Calculated properties

NaLuSe₂ (space group R3̄m, #166) by DFT-r2SCAN -> volume 24.5 Å³ per atom
PtAuAl4 (space group P4/mmm) by PET-MAD-S 1.6 (machine-learned potential) -> volume 17.7 Å³ per atom
Ba₄LiZn₃Ge₄ (space group I4̄2m, #121) by BEEF-vdW -> volume 27.6 Å³ per atom
Au₂GeSSe₂ (space group Cmc2₁, #36) by DFT-PBEsol -> volume 26.2 Å³ per atom
Sc₂SiTe (space group R3̄m, #166), -1% biaxial strain in the (10-10) plane by DFT-r2SCAN -> volume 22.9 Å³ per atom
V₆TaMo (space group P4/mmm, #123) by DFT-PBEsol -> volume 13.8 Å³ per atom
ZrNb₅ (space group C2/m, #12) by DFT-PBEsol -> volume 18.2 Å³ per atom
K4CdP2 (space group R-3m) by DFT-PBEsol -> volume 34.7 Å³ per atom